According to DD-RSH-CAM, Mg_In in In2Se2S [C2/m, #12] (site 4i at 0.34 0 -0.0) (remark: further charges may be stable; The perfect crystal gains by a distortion that a defect or a carrier set off in another calculation, so it is probably unstable at 0 K, and these numbers are for the undistorted form) has a transition level above valence band (+3/+1) of 0.42 eV, a transition level below conduction band (+3/+1) of 1.94 eV, a transition level above valence band (+1/-1) of 0.67 eV and a transition level below conduction band (+1/-1) of 1.69 eV.